HSE06 run on chalcopyrite MgGeAs₂, O_As finished: (+/0) level relative to the valence band maximum = 0.10 eV, (+/0) level's depth below the conduction band minimum = 1.42 eV, (0/-) level relative to the valence band maximum = 0.76 eV, (0/-) level's depth below the conduction band minimum = 0.76 eV
PBE0 run on alpha-quartz SiO₂, F_O–Sn_Si center finished: (+/0) level relative to the valence band maximum = 4.20 eV